(100) Li2CaGeSe4 surface (I-42m, no. 121)
functional: r²SCAN
surface energy γ: 0.33 J/m2

(110) AgCd2GaSe4 surface (I-42m, no. 121)
functional: r2SCAN+rVV10
surface energy γ: 0.48 J/m2